Calculated properties

HCN on Al/Ir-terminated IrAl(110) with 15.6 preadsorbed Al atoms/nm² (simulation cell of 1.02 nm² in the surface plane) was studied in r2SCAN+rVV10//rev-vdW-DF2 (remark: the same calculation in rev-vdW-DF2 missed its lab check on clean surfaces), where its adsorption energy (negative if bound) equals -1.97 eV and its change in adsorption energy from the clean surface (positive if weaker) equals -0.42 eV.
Within RPBE//rev-vdW-DF2, SiH₃Cl* ⟶ SiH₃* + Cl* on a 19.1 nm⁻² Ir-precovered, Si-terminated IrSi(011) surface (b < a < c) (simulation cell of 1.57 nm² in the surface plane) (remark: it may split as it lands; the path may rise further; only an estimate, as no saddle converged; a reactant or product has no intact minimum; further bonds break past the saddle) is found to have an activation barrier from the adsorbed reactant of 0.35 eV.
the Ge–O cleavage reaction GeF₃–OSi(OH)₃ + HF + H₃O⁺ in water (germanium silicate cluster model) (+3 explicit H2O, [etchant] = 1 mol/L, preassociated, alternative path 2 (not the lowest), associative) was studied in ωB97M-V/SMD//B3LYP-D4 (remark: this method missed its lab check; rough, as a constrained structure stands in for a saddle), where its Gibbs energy barrier at 25 °C (largest rise from the reactants or any minimum reached first) equals 40.1 kJ/mol.
A surface N atom (bonded to 2 H and 2 Si; donating an H bond to Br, donating an H bond to N; 2.1 Å below the adsorbate-free surface's top heavy atom) beside reacted HBr (split into Br (with no bond to the surface) and H (on N)) on amorphous Si₂N₂O with surface densities of 1.7 NH₂, 3.4 OH and 3.4 NH per nm² (adsorbed at an areal density of 0.85/nm²) was studied in r2SCAN on r2SCAN+rVV10 geometries (remark: one small patch, and a learned potential made the glass; the surface is metastable, as it has a lower form; other products may be lower), where its Bader charge of N (ground state) equals -1.86 e and its Bader charge of N (with the core hole, counting its charge) equals -1.56 e.